DFT-PBEsol predicts that Ni10Co2Fe3Mn (Pmm2) (far pair) has a shortest distance between the two Co atoms of 5.543 Å.